DFT results

monoclinic Cu2SiS3 (space group Cc, No. 9); r2SCAN + spin-orbit coupling (remark: The undoped crystal's own electrons and holes change the coefficient by 10 μV/K or more up to 10¹⁹ per cm³ at 900 K, and the second set's often at heavier doping and lower temperature too. Those values hang on the gap, and on giving electrons and holes the same relaxation time. r2SCAN usually makes a gap too narrow. HSE06 gives these bands a gap of 1.75 eV); undoped carriers of each sign (600 K): 1.1e+16 per cm³; undoped carriers of each sign (900 K): 6.1e+17 per cm³
RbBaPO4 (rubidium barium orthophosphate) (space group Pnma, No. 62), T = 300 K; r²SCAN; median free path (heat carriers): 9.9 nm; median speed (heat carriers): 2.1 km/s; median lifetime (heat carriers): 4.3 ps